compound	system	theory	remark	result
the gas-phase reaction W(tBu)F5 → WF5 + tBu	-	PBE0-D3(BJ)	-	W-C distance to the leaving ligand in the reactant 2.162 Å; total Wiberg-Mayer bond order to the leaving ligand 0.80; relaxed force constant of the bond that breaks 229 N/m; Bader charge on the leaving ligand in the reactant -0.10 e; electronic dissociation energy to unrelaxed fragments 279 kJ/mol
hydroxylated α-Al2O3(0001) (15.3 bridging OH/nm²)	ordered monolayer of the silanetriol C2H8O3Si (O-H* + R-Si(OH)3 → O-Si(OH)2R* + H2O, R = ethyl), areal density 5.11 nm⁻², 1-molecule supercell	BEEF-vdW on rev-vdW-DF2 geometries	not checked against measurements; the silanes aren't cross-linked	reaction energy per molecule (from the uncoated surface and the gas, negative if favourable) 0.51 eV